Computed values

According to PBEsol ΔSCF on r2SCAN+rVV10 geometries, a surface Ge atom (bonded to H, 2 Ge and Si, and to Mo of the adsorbate; 1.7 Å below the adsorbate-free surface's top heavy atom) beside reacted MoO2Cl2 (split into Cl2MoO (on Ge and H) and O (on Ge and Si)) on Si0.5Ge0.5(100) with Si–OH and Ge–H on every dimer, alternating sides along the dimer row (0.82 nm⁻² coverage) (remark: its lab check passed, but had no case like this; one random arrangement of the alloy; a 3p hole stands in for the 3d one; other products may be lower) has a Ge 3d5/2 binding energy (referenced to the vacuum level of the adsorbate-free surface, calibrated to one measured line) of 33.49 eV and a Ge 3d5/2 core-level shift with respect to the substrate line of 0.12 eV.